Calculated properties

* Mg2Cd4Se3STe2 (P1): DFT-HSE06 (remark: doubtful: it includes the strain energy of another functional's geometry) energy of mixing from MgCd2S2Te and MgCd2Se2Te in the Imm2 structure 1.400 meV/atom
* Mg2Cd4SeS3Te2 (P1): DFT-HSE06 (remark: doubtful: it includes the strain energy of another functional's geometry) energy of mixing from MgCd2S2Te and MgCd2Se2Te in the Imm2 structure 1.453 meV/atom